Calculated properties

Compound	Space group	Functional	Atomic volume [Å^3/atom]
Zr2TaAlB8	P6/mmm	DFT-r2SCAN	10
Nb3Ba2RbO10	Cm, #8	DFT-r2SCAN	15